DFT results

When the product-side complex on the gas-phase ligand-exchange pathway from TaCl5 + GeH4 to TaHCl4 + GeH3Cl (multiplicity = 1) is calculated with ωB97X-D3(BJ), the Ge-Cl bond distance (bond that forms during the reaction) is 2.20 Å and the Mayer bond order for the germanium–chlorine bond established in the course of the reaction is 0.84.